Simulation summary

## a-SiO2 with an OH site density of 4.1 sites/nm², reaction O-H* + Ru(EtCp)(dmpd) → O-Ru(EtCp)* + Hdmpd (Ru(EtCp)(dmpd) = (2,4-dimethylpentadienyl)(ethylcyclopentadienyl)ruthenium) at a full inhibitor layer of bis(dimethylamino)dimethylsilane (bound by SiMe2(NMe2)2 + H* → SiC4H12N* + C2H7N; 2.1 per nm²), 1.45 nm² cell
HSE06-D3(BJ)//r2SCAN+rVV10 results
remark: not checked against measurements; one patch of a glass that a learned potential made; the slab has a lower form
ETS relative to the separated reactants: 0.52 eV
ETS − EIS, with the adsorbed state as initial state (IS): 1.38 eV
transition-state energy difference between the inhibited and uninhibited surfaces (inhibited − uninhibited, each at its best site): 1.07 eV
ΔE, separated reactants → adsorbed products: 0.40 eV
energy of the separated products relative to the separated reactants: 1.69 eV

## amorphous Si3N4 film surface with NH2 and NH site densities of 4.3 and 4.3 nm⁻², respectively, reaction [C2H3O2]* + Hf(NO3)4 → NO3* + [C2H3O2]Hf(NO3)3 at a full inhibitor layer of acetic acid (bound by AcOH + NH2* → C2H3O2* + NH3; 4.3 per nm²), 1.16 nm² cell
ωB97M-V//r2SCAN+rVV10 results
remark: not checked against measurements; from a constrained structure, not a true saddle; its edge-sharing tetrahedra may be unusually reactive; one patch of a glass that a learned potential made; the slab has a lower form
ETS relative to the separated reactants: 1.21 eV
ETS − EIS, with the adsorbed state as initial state (IS): 2.59 eV

## amorphous Al2O3 with 7.2 OH per nm², reaction O-H* + GaCl3 → O-GaCl2* + HCl at a full inhibitor layer of (dimethylamino)trimethylsilane (bound by SiMe3(NMe2) + H* → SiC3H9* + C2H7N; 2.7 per nm²), 1.11 nm² cell
ωB97M-V//r2SCAN+rVV10 results
remark: not checked against measurements; one patch of a glass that a learned potential made; the slab has a lower form
ETS relative to the separated reactants: -0.15 eV
ETS − EIS, with the adsorbed state as initial state (IS): 1.30 eV
transition-state energy difference between the inhibited and uninhibited surfaces (inhibited − uninhibited, each at its best site): 0.76 eV
ΔE, separated reactants → adsorbed products: -0.62 eV
energy of the separated products relative to the separated reactants: -0.30 eV

## clean Ru(0001), reaction [C2H5S]* + Ru(tmm)(CO)3 → [C2H5S]Ru(tmm)(CO)2* + CO (Ru(tmm)(CO)3 = tricarbonyl(trimethylenemethane)ruthenium) at a full inhibitor layer of ethanethiol (bound by EtSH → C2H5S* + ½ H2; 6.3 per nm²), 1.57 nm² cell
optB88-vdW//r2SCAN+rVV10 results
remark: not checked against measurements; from a constrained structure, not a true saddle
ETS relative to the separated reactants: 4.61 eV
ETS − EIS, with the adsorbed state as initial state (IS): 5.06 eV

## a-HfO2 with an OH site density of 6.7 sites/nm², reaction ZrCl4 → ZrCl3* + Cl*, 1.19 nm² cell
optB88-vdW//r2SCAN+rVV10 results
remark: r2SCAN+rVV10 missed its lab check on barriers; one patch of a glass that a learned potential made
ETS relative to the separated reactants: -1.57 eV

## bare W(110), reaction AlEt3 → C6H14Al* + H* (by C-H scission; AlEt3 = triethylaluminium) at a full inhibitor layer of (dimethylamino)trimethylsilane (bound by SiMe3(NMe2) → SiC5H14N* + ½ H2; 2.0 per nm²), 1.48 nm² cell
rev-vdW-DF2//r2SCAN+rVV10 results
remark: not checked against measurements; the top may be a constrained point on the way into the layer
ETS relative to the separated reactants: 0.23 eV
transition-state energy difference between the inhibited and uninhibited surfaces (inhibited − uninhibited, each at its best site): 2.15 eV

## bare TiN(100) slab, reaction Ru(dmbd)(CO)3 → Ru(CO)3* + dmbd* (Ru(dmbd)(CO)3 = tricarbonyl(2,3-dimethylbutadiene)ruthenium) at a full inhibitor layer of butanal (bound by butanal → C4H7O* + ½ H2; 5.6 per nm²), less one molecule per cell,, 1.78 nm² cell
r2SCAN+rVV10 results
remark: not checked against measurements; from a constrained structure, not a true saddle; the inhibitors move aside, over an unknown barrier
ETS relative to the separated reactants: 3.57 eV
transition-state energy difference between the inhibited and uninhibited surfaces (inhibited − uninhibited, each at its best site): 4.63 eV